With r2SCAN, we obtain for zinc-doped GaAs with a dopant concentration of 10^19.6 cm⁻³, annealed at 475 °C after growth at 475 °C, an anion share of 0.5 and a hydrogen partial pressure of 10^−1 bar a log10 of the p-type carrier density in 1/cm³ of 19.60, an acceptor level EA of 0.0222 eV and a chemical potential excess over saturation of -0.200 eV.